CdZnCo2F8 (Cmmm, No. 65)
functional: r2SCAN+U
hole mass (along a): 37 m_e

zircon-type ScPO4
functional: DFT-r2SCAN
hole mass (in the ab plane): 1.9 m_e
hole mass (along c): 7.6 m_e

Ge (P43212, No. 96)
functional: DFT-r2SCAN
hole mass (in the ab plane): 0.23 m_e
hole mass (along c): 0.75 m_e
expt.: Ge (Fd-3m): hole mass 0.28 m_e (298 K); Ge (phase not stated): hole mass 0.37 m_e (4 K, density-of-states)

Zn6VO4(PO4)3 (P1)
functional: DFT-r2SCAN
hole mass (at 14° from b): 4.3 m_e
hole mass (at 2° from a): 4.9 m_e
hole mass (at 14° from the normal to the ab plane): 14 m_e

ErBi2O4Br (P4/mmm, No. 123)
functional: DFT-r2SCAN
hole mass (in the ab plane): 1.1 m_e
hole mass (along c): 0.85 m_e

C6H6BNO4 (P21/c, No. 14)
functional: r2SCAN+rVV10
hole mass (along a): 1.6 m_e
hole mass (along b): 7.3 m_e

BiPd2F11 (I4/mcm, No. 140)
functional: DFT-r2SCAN
hole mass (in the ab plane): 2.5 m_e
hole mass (along c): 17 m_e

Ca3BiP (P21/m)
functional: r2SCAN+rVV10
hole mass (along b): 0.15 m_e
hole mass (at 7° from a): 6.0 m_e
hole mass (at 7° from the normal to the ab plane): 28 m_e

Fe(SeO4)Cl (P4/nmm, No. 129)
functional: r2SCAN+U
hole mass (in the ab plane): 3.4 m_e
hole mass (along c): 4.5 m_e

NASICON NaSn2(PO4)3 (R-3c, No. 167)
functional: DFT-r2SCAN
hole mass (in the ab plane): 1.5 m_e
hole mass (along c): 6.7 m_e

K3TlS3 (C2/m, No. 12)
functional: r2SCAN+rVV10
hole mass (along [101]): 1.9 m_e
hole mass (along b): 9.3 m_e
hole mass (at 7° from [10−1]): 15 m_e

CsNaPdSb2 (Cmcm)
functional: r2SCAN+rVV10
hole mass (along c): 0.35 m_e
hole mass (along b): 1.6 m_e
hole mass (along a): 2.5 m_e